Calculated properties

Ta4NiAl (I422) was studied in MACE-MPA-0 (machine-learned potential) (remark: without LO-TO splitting), where its highest Γ-point phonon frequency equals 362 cm^-1.
Within DFT-r2SCAN, NaAlVO4 (I-4) is found to have a formation energy per atom of -2.65 eV atom⁻¹.
Within HSEsol, NbAgNi4 (F-43m) (remark: without LO-TO splitting) is found to have a highest Γ-point phonon frequency of 414 cm^-1.
Within DFT-PBEsol, BeCdGe2As4 (I-4) (+2% uniaxial strain along [001], other dimensions held) (remark: without LO-TO splitting) is found to have a highest Γ-point phonon frequency of 469 cm^-1.
BaO (F-43m) was studied in mBEEF, where its volume per atom equals 25.8 Å³ per atom.
Within DFT-PBEsol, Cs3AgAuCl2Br3 (I4mm) is found to have a volume per atom of 35.6 Å³ per atom.
Within WC, CaTiGa (P4/nmm) is found to have a formation energy per atom of -0.26 eV atom⁻¹.
Sc2HfAu (P4/mmm) (on the lattice of Sc2HfCu) was studied in DFT-HSE06, where its frequency of the lowest Γ-point optical mode (negative values denote imaginary frequencies) equals 86.88 cm^-1.